Simulation summary

transition-state theory on rev-vdW-DF2//r2SCAN+rVV10 predicts that the reaction O-H* + CoCp2 → O-Co(C5H5)* + CpH (CoCp2 = bis(cyclopentadienyl)cobalt) on amorphous SiO2 with 4.1 OH per 100 Å² of surface (1.45 nm² supercell, gas pressure 10 Pa) (remark: not checked against measurements; its electronic state is in doubt; one patch of a glass that a learned potential made; other bonds change too; the slab has a lower form) has a Arrhenius activation energy of desorption of the gaseous product (250 °C) of 1.40 eV and a log10 of the rate constant of desorption of the gaseous product in s⁻¹ (250 °C) of 5.2.
transition-state theory on r2SCAN+rVV10 predicts that the reaction N-H* + HfCl4 → N-HfCl3* + HCl on amorphous Si3N4 with 4.3 F and 4.3 NH per nm² (1.16 nm² cell, gas at 10 Pa) (remark: not checked against measurements; its edge-sharing tetrahedra may be unusually reactive; one patch of a glass that a learned potential made; the slab has a lower form; with estimated vibrations) has a Arrhenius activation energy of desorption of the gaseous product (250 °C) of 0.31 eV, a log10 of the prefactor of desorption of the gaseous product in s⁻¹ (250 °C) of 14.8 and a log10 of the rate constant of desorption of the gaseous product in s⁻¹ (250 °C) of 11.8.
transition-state theory on r2SCAN+rVV10 gives the reaction OH* + FC6H4NH2 → C6H5FN* + H2O on amorphous HfO2 with 6.7 OH per 100 Å² of surface (1.19 nm² supercell, gas pressure 10 Pa) (remark: not checked against measurements; one patch of a glass that a learned potential made) a Arrhenius activation energy of desorption of the gaseous product (250 °C) of 0.90 eV, a log10 of the prefactor of desorption of the gaseous product in s⁻¹ (250 °C) of 16.8 and a log10 of the rate constant of desorption of the gaseous product in s⁻¹ (250 °C) of 8.2.